Calculated properties

At the transition-state theory on r2SCAN+rVV10 (no better than guessing on published processes) level, the initial uptake of Co(CO)3(NO) with no inhibitor on clean TiN(100) vs. amorphous Si3N4 (4.3 NH2/nm², 4.3 NH/nm²) (p_precursor = 10 Pa) (remark: this method missed its lab check on sticking probabilities; first steps on ideal surfaces, not a film's selectivity; one patch of a glass that a learned potential made; the reference surface relaxed to a lower form; the slab has a lower form; this approach missed its lab check on selectivity; uptake on TiN(100) may be too high) shows a log10 of the uptake rate on TiN(100) over that on Si3N4 (150 °C) of 11.8, a log10 of the uptake rate on TiN(100) over that on Si3N4 (250 °C) of 10.4 and a log10 of the uptake rate on TiN(100) over that on Si3N4 (350 °C) of 9.3.